First-principles data

lone In adatom on a suspended h-BN sheet, one layer thick, with one SW defect, TS for passing through the sheet by r²SCAN+rVV10 (remark: the atom heals the defect) → signed height from the midplane of the layer, positive above -0.18 Å, net Bader charge of In 1.44 e, Hirshfeld magnetic moment of In 0.18 Bohr magnetons, net spin magnetization 1 Bohr magnetons, d_min(In–N) 1.96 Å, d_min(In–B) 2.25 Å